DFT (PBEsol) gives silver (Ag) (space group #229) (remark: doubtful) an energy relative to the fcc structure of 46.16 meV/atom. PET-OMat-S (machine-learned potential) gives aluminum (Al) (space group #191) an energy relative to the fcc structure of 117.8 meV/atom. PET-MAD-S 1.6 (machine-learned potential) predicts that 4H-copper (space group #194) has an energy relative to the fcc structure of 4.65 meV/atom. SevenNet-l3i5 (machine-learned potential) gives hcp platinum an energy relative to the fcc structure of 31.99 meV/atom. MACE-MPA-0 (machine-learned potential) predicts that nickel (Ni) (space group #191) has an energy relative to the fcc structure of 106.7 meV/atom. MACE-MPA-0 (machine-learned potential) predicts that manganese (Mn) (space group #229) has an energy relative to the fcc structure of -1.69 meV/atom.